Computed values

rev-vdW-DF2//r²SCAN+rVV10 gives the reaction [C2H5S]* + HfCl4 → Cl* + [C2H5S]HfCl3 at a full inhibitor layer of diethyl sulfide (bound by Et2S → C2H5S* + C2H5*; 2.5 per nm²) on bare ruthenium(0001) (1.57 nm² supercell) (remark: not checked against measurements; the separated products may be too high) a net reaction energy with reactants and products at infinite separation of 1.10 eV.
optB88-vdW//rev-vdW-DF2 predicts that scission of surface-bound SiHOH into surface-bound OH and SiH on Mo(110) (remark: not checked against measurements) has a ΔE of reaction with adsorbates at infinite separation of -0.35 eV.